DFT results

GeBiGaS4 [I-4m2] (at 1 GPa) was studied in LAK, where its density of electronic states g(E) within roughly 0.2 eV on either side of the Fermi level equals 0.055 states/eV per atom.